{"compound": "InBa₂O₃Cl", "space_group": "No. 129", "method": "r2SCAN", "mean Ba Bader volume [Å³]": 24.1, "mean In Bader volume [Å³]": 12.2, "mean O Bader volume [Å³]": 15.1, "mean Cl Bader volume [Å³]": 29.6}
{"compound": "CsRb2Ge2I7", "space_group": "C2/m", "method": "r2SCAN+rVV10", "shortest Ge–I distance [Å]": 2.81, "shortest Rb–I distance [Å]": 3.61, "shortest Cs–I distance [Å]": 4.13}
{"compound": "Ag₅PO₄F₂", "space_group": "No. 38", "method": "r2SCAN + SOC", "VB spin splitting [meV]": 0.00, "conduction-electron spin splitting [meV]": 0.00}
{"compound": "ordered Hf₀.₇₅Zr₀.₂₅Al₂", "space_group": "No. 156", "method": "r2SCAN", "real part of the relative permittivity at 633 nm": 5.0, "optical dielectric constant (imaginary part, 633 nm)": 26}